{"formula": "Sr2SnBi2 (011) surface", "sg": "Immm, no. 71", "xc": "r2SCAN+rVV10", "work function [eV]": 3.7}
{"formula": "BaNbS3 (11-20) surface", "sg": "P6_3/mmc, no. 194", "xc": "r2SCAN", "work function [eV]": 4.2}
{"formula": "MgAg5Al2 (103) surface", "sg": "Immm, no. 71", "xc": "r2SCAN", "work function [eV]": 4.2}
{"formula": "Ta3Ni7 (1-10) surface", "sg": "P-1, no. 2", "case": "no spin", "xc": "r2SCAN+rVV10", "work function [eV]": 4.7}
{"formula": "V-phase Sc2AlSi2 (100) surface", "xc": "r2SCAN+rVV10", "work function [eV]": 4.3}
{"formula": "NiIn4Sn4 (010) surface", "sg": "Cmmm, no. 65", "case": "no spin", "xc": "r2SCAN+rVV10", "work function [eV]": 4.1}
{"formula": "Re3Rh", "sg": "P63/mmc", "case": "(0001) surface", "xc": "r2SCAN", "work function [eV]": 4.9}
{"formula": "Sr2Rh4PtB4 (133) surface", "sg": "Fmmm, no. 69", "xc": "r2SCAN", "work function [eV]": 3.5}